Calculated properties

| formula | space group | functional | result |
|---|---|---|---|
| Ba8CuGa2 | C2/m | DFT-r2SCAN | V_zz(Cu) 2.35 ×10²¹ V/m²; copper electric field gradient (EFG) asymmetry parameter 0.41; magnitude of e²qQ/h at the Cu site 12.5 MHz; highest nuclear quadrupole resonance frequency of copper 6.41 MHz; V_zz(Ga) -3.98 ×10²¹ V/m²; gallium electric field gradient (EFG) asymmetry parameter 0.79 |
| TlPdIO₆ | P312, trigonal | DFT-r2SCAN | V_zz(Tl) -12.1 ×10²¹ V/m²; thallium electric field gradient (EFG) asymmetry parameter 0.00; V_zz(I) 5.93 ×10²¹ V/m²; iodine electric field gradient (EFG) asymmetry parameter 0.00; magnitude of e²qQ/h at the I site 98.6 MHz; highest nuclear quadrupole resonance frequency of iodine 29.6 MHz |